Computed values

the reaction HCOOH* → CHOH* + O* on Ir(111) precovered with 1.9 (Cp) per nm², 1.61 nm² cell
functional: harmonic transition-state theory on RPBE//rev-vdW-DF2
remark: the layer has a lower arrangement that the search missed
base-10 logarithm of the per-site reverse rate constant in s⁻¹ at 300 °C and unit coverages: 7.2